DFT results

crystal & space group & functional & result \\
\hline
cubic Y$_2$NiZn & Fm$\bar{3}$m, No. 225 & r²SCAN & ρ$_{calc}$ 6.03 g/cc; signed distance to the hull of all other phases (positive above) 51 meV/atom; cohesive energy per atom 3.92 eV per atom; total density of states (TDOS) at E$_F$ 0.54 per eV per atom \\
tetragonal La$_5$AgTe$_4$ & I4/m, No. 87 & r²SCAN & ρ$_{calc}$ 6.46 g/cc; signed distance to the hull of all other phases (positive above) 17 meV/atom; cohesive energy per atom 4.67 eV per atom; total density of states (TDOS) at E$_F$ 0.51 per eV per atom \\
hexagonal Ti$_5$Sn$_3$O & P6$_3$/mcm, No. 193 & r²SCAN & ρ$_{calc}$ 6.77 g/cc; signed distance to the hull of all other phases (positive above) 15 meV/atom; cohesive energy per atom 4.90 eV per atom; total density of states (TDOS) at E$_F$ 0.61 per eV per atom \\
orthorhombic NbMoB & Cmcm, No. 63 & PBEsol & ρ$_{calc}$ 8.76 g/cc; signed distance to the hull of all other phases (positive above) 41 meV/atom; total density of states (TDOS) at E$_F$ 0.39 per eV per atom \\